Calculated properties

zirconium monosilicide [Cmmm] by r²SCAN+rVV10 => electronic DOS in a window of about ±0.2 eV centered on the Fermi energy 0.406 states/eV per atom, average electron speed at the Fermi level 4.787 10⁵ m/s